Computed values

Task: estimate the r2SCAN result for a Si dangling bond (backed by three C) with added NH2 near the interface of SiO2 on the polar faces of 4H-SiC (0.8 Å into the 4H-SiC from interface 1, the Si face, (0001), of 4H-SiC against SiO2) (remark: one site in one model; the site was built around H, so may be tight; a lower structure may be missing; the passivant also bonds to other atoms; not checked against measurements).
Answer: passivation reaction energy (negative if exothermic) exchanging atoms with N2 molecules and H2 molecules (Fermi level at mid-gap of 4H-SiC) -2.01 eV and passivation reaction energy (negative if exothermic) from NH3, releasing 1/2 H2 (Fermi level at mid-gap of 4H-SiC) -1.02 eV

Q: What does r2SCAN give for a near-interface O vacancy with added NH, for a-HfO2 on a-In2O3 (distance from interface 1 into the amorphous HfO2: 2.0 Å) (remark: one site in one model; a lower structure may be missing; the passivant doesn't stay bonded at the defect; includes a wider rearrangement of the stack; not checked against measurements)?
A: The ΔE of passivation exchanging atoms with molecular N2 and H2 (negative means exothermic), EF = midgap of amorphous In2O3 is 0.11 eV and the passivation reaction energy (negative if exothermic) from NH3, releasing H2, Fermi level at mid-gap of amorphous In2O3 is 1.10 eV.

Task: estimate the r2SCAN result for a near-interface O vacancy with added NH, for a-Al2O3 on a-InGaZnO4 (distance from interface 1 into the amorphous InGaZnO4: 1.5 Å) (remark: one site in one model; a nearby site is lower; a lower state of another sort isn't counted; a lower structure may be missing; not checked against measurements).
Answer: ΔE of passivation exchanging atoms with molecular N2 and H2 (negative means exothermic), EF = midgap of amorphous InGaZnO4 0.33 eV and passivation reaction energy (negative if exothermic) from NH3, releasing H2, Fermi level at mid-gap of amorphous InGaZnO4 1.32 eV

Task: estimate the HSE06 result for an O vacancy with added NH near the interface of amorphous Al2O3 on amorphous InGaZn4O7 (0.1 Å into the amorphous Al2O3 from interface 1) (remark: one site in one model; a nearby site is lower; a lower state of another sort isn't counted; a lower structure may be missing; includes a wider rearrangement of the stack; not checked against measurements).
Answer: ΔE of passivation exchanging atoms with molecular N2 and H2 (negative means exothermic), EF = midgap of amorphous InGaZn4O7 0.66 eV and passivation reaction energy (negative if exothermic) from NH3, releasing H2, Fermi level at mid-gap of amorphous InGaZn4O7 1.77 eV

Task: estimate the HISS result for a regular Si-Si bond with added NH near the interface of SiO2 on Si(001) (model 2) (z = 1.9 Å into Si, with z = 0 at interface 1) (remark: one site in one model; a lower structure may be missing; not checked against measurements).
Answer: passivation reaction energy (negative if exothermic) exchanging atoms with N2 molecules and H2 molecules (Fermi level at mid-gap of Si) -2.08 eV and passivation reaction energy (negative if exothermic) from NH3, releasing H2 (Fermi level at mid-gap of Si) -0.85 eV

Task: estimate the HISS result for a near-interface O vacancy with added NH, for a-SiO2 on a-InGaZnO4 (distance from interface 1 into the amorphous SiO2: 5.6 Å) (remark: one site in one model; not checked against measurements).
Answer: ΔE of passivation exchanging atoms with molecular N2 and H2 (negative means exothermic), EF = midgap of amorphous InGaZnO4 1.29 eV and passivation reaction energy (negative if exothermic) from NH3, releasing H2, Fermi level at mid-gap of amorphous InGaZnO4 2.51 eV

Task: estimate the HSE06 result for an O vacancy with added NH near the interface of amorphous Al2O3 on bixbyite In2O3(001) (0.0 Å into the bixbyite In2O3 from interface 1) (remark: one site in one model; not checked against measurements).
Answer: passivation reaction energy (negative if exothermic) exchanging atoms with N2 molecules and H2 molecules (Fermi level at mid-gap of bixbyite In2O3) 0.16 eV and passivation reaction energy (negative if exothermic) from NH3, releasing H2 (Fermi level at mid-gap of bixbyite In2O3) 1.27 eV

Q: What does r2SCAN give for a near-interface O vacancy with added NH, for a-HfO2 on a-InGa3Zn2O8 (distance from interface 1 into the amorphous InGa3Zn2O8: 0.7 Å) (remark: one site in one model; a nearby site is lower; a lower state of another sort isn't counted; a lower structure may be missing; the passivant doesn't stay bonded at the defect; includes a wider rearrangement of the stack; not checked against measurements)?
A: The ΔE of passivation exchanging atoms with molecular N2 and H2 (negative means exothermic), EF = midgap of amorphous InGa3Zn2O8 is 0.21 eV and the passivation reaction energy (negative if exothermic) from NH3, releasing H2, Fermi level at mid-gap of amorphous InGa3Zn2O8 is 1.20 eV.